First-principles data

ωB97X-D3(BJ) gives gaseous SnF3(OH)⁻ (doublet, anion of: trifluoro(hydroxo)tin) a maximum F-Sn-O angle of 104 °.